Calculated properties

Calculations on VWIr2 [Cmmm] with r²SCAN yield a perceptual lightness L* of 81, an a* value of -2, a CIELAB b* (+ yellow, − blue) of -1 and a C* value in CIELAB color space of 3.
Calculations on cubic PdInTe [#216] with r²SCAN yield a perceptual lightness L* of 77, an a* value of -4, a CIELAB b* (+ yellow, − blue) of -1 and a C* value in CIELAB color space of 5.
Calculations on Mg3IrCu2 [P-3m1] with r²SCAN yield a perceptual lightness L* of 86, an a* value of 1, a CIELAB b* (+ yellow, − blue) of 2 and a C* value in CIELAB color space of 3.
With r²SCAN, we obtain for orthorhombic LaRuB₄ [#55] a perceptual lightness L* of 72, an a* value of -1, a CIELAB b* (+ yellow, − blue) of 1 and a C* value in CIELAB color space of 1.
With r²SCAN, we obtain for orthorhombic Sr₃Pd₂Sn₇ [#65] a perceptual lightness L* of 79, an a* value of 1, a CIELAB b* (+ yellow, − blue) of 5 and a C* value in CIELAB color space of 5.
With r²SCAN, we obtain for orthorhombic Y₂Pd₅Au [#55] a perceptual lightness L* of 79, an a* value of 1, a CIELAB b* (+ yellow, − blue) of -3 and a C* value in CIELAB color space of 3.
Calculations on LaNi4Cu [Cmmm] with r²SCAN yield a perceptual lightness L* of 82, an a* value of -1, a CIELAB b* (+ yellow, − blue) of 4 and a C* value in CIELAB color space of 4.
With r²SCAN, we obtain for tetragonal Mg₁₄ZnIn [#123] a perceptual lightness L* of 96, an a* value of 0.00, a CIELAB b* (+ yellow, − blue) of 0.00 and a C* value in CIELAB color space of 0.00.
Calculations on PdPtCu2 [Fm-3m] with r²SCAN yield a perceptual lightness L* of 83, an a* value of 0.00, a CIELAB b* (+ yellow, − blue) of 4 and a C* value in CIELAB color space of 4.
Calculations on monoclinic Ir₃PdSn₄ [#10] with r²SCAN yield a perceptual lightness L* of 79, an a* value of 0.00, a CIELAB b* (+ yellow, − blue) of 6 and a C* value in CIELAB color space of 6.
Calculations on rhombohedral InVF₂ [#166] with r²SCAN+U+rVV10 yield a perceptual lightness L* of 85, an a* value of 0.00, a CIELAB b* (+ yellow, − blue) of 0.00 and a C* value in CIELAB color space of 0.00.
Calculations on YbPdAuSi2 [I-4m2] with r²SCAN yield a perceptual lightness L* of 75, an a* value of 1, a CIELAB b* (+ yellow, − blue) of 10 and a C* value in CIELAB color space of 10.
Calculations on orthorhombic YPtSi [#62] with r²SCAN yield a perceptual lightness L* of 72, an a* value of 1, a CIELAB b* (+ yellow, − blue) of 4 and a C* value in CIELAB color space of 4.
With r²SCAN+U, we obtain for trigonal Sr₃Fe₂SnO₉ [#164] a perceptual lightness L* of 44, an a* value of 12, a CIELAB b* (+ yellow, − blue) of -15 and a C* value in CIELAB color space of 19.
Calculations on tetragonal In₂Ga₉Sn [#123] with r²SCAN yield a perceptual lightness L* of 96, an a* value of 0.00, a CIELAB b* (+ yellow, − blue) of 0.00 and a C* value in CIELAB color space of 0.00.
Calculations on tetragonal V₇Au [#139] with r²SCAN yield a perceptual lightness L* of 80, an a* value of 5, a CIELAB b* (+ yellow, − blue) of 2 and a C* value in CIELAB color space of 6.
With r²SCAN, we obtain for YScGa4 [Immm] a perceptual lightness L* of 74, an a* value of 3, a CIELAB b* (+ yellow, − blue) of 0.00 and a C* value in CIELAB color space of 3.
Calculations on hexagonal YPd₂Al [#194] with r²SCAN yield a perceptual lightness L* of 77, an a* value of 16, a CIELAB b* (+ yellow, − blue) of 20 and a C* value in CIELAB color space of 26.
With r²SCAN, we obtain for Sc3NiAl3Sn2 [P-62m] a perceptual lightness L* of 74, an a* value of 1, a CIELAB b* (+ yellow, − blue) of -1 and a C* value in CIELAB color space of 2.
With r²SCAN, we obtain for Zr3Cu [Cmcm] a perceptual lightness L* of 81, an a* value of 1, a CIELAB b* (+ yellow, − blue) of 1 and a C* value in CIELAB color space of 1.
Calculations on gamma-brass Ag₉In₄ with r²SCAN yield a perceptual lightness L* of 91, an a* value of 0.00, a CIELAB b* (+ yellow, − blue) of 3 and a C* value in CIELAB color space of 3.
Calculations on orthorhombic Sr₄AlSi₃ [#25] with r²SCAN yield a perceptual lightness L* of 70, an a* value of -3, a CIELAB b* (+ yellow, − blue) of 1 and a C* value in CIELAB color space of 3.
With r²SCAN, we obtain for Pd8BiP2 [C2/m] a perceptual lightness L* of 78, an a* value of -2, a CIELAB b* (+ yellow, − blue) of 7 and a C* value in CIELAB color space of 7.
With r²SCAN, we obtain for rhombohedral Hf₂Pt₃Au₃ [#155] a perceptual lightness L* of 76, an a* value of 1, a CIELAB b* (+ yellow, − blue) of 0.00 and a C* value in CIELAB color space of 1.